Simulation summary

compound; functional; remark; activation barrier from the adsorbed reactant [eV]
the reaction CCC(C)CCHCO* → CHCC(C)CC* + CO* on Ru(10-11); rev-vdW-DF2; this method missed its lab check; 0.67